Computed values

U4Al7Si5 (space group No. 139) / r2SCAN / shortest Si–Si distance 2.67 Å / minimum Al–Si interatomic distance 2.76 Å / minimum U–Si interatomic distance 2.85 Å / shortest Al–Al distance 2.90 Å
Ba2AgSn (space group No. 11) / r2SCAN / minimum Ag–Sn interatomic distance 2.95 Å / minimum Ba–Ag interatomic distance 3.40 Å